the fcc Cu Σ11 (332)[1-10] symmetric tilt GB with O at the boundary (solute concentration per unit boundary area: 0.83 nm⁻²) was studied in RPBE (remark: the same calculation in r2SCAN missed its lab check), where its solute segregation energy from its most stable site in bulk Cu to the most favourable segregation site (negative for exothermic segregation) equals -0.84 eV.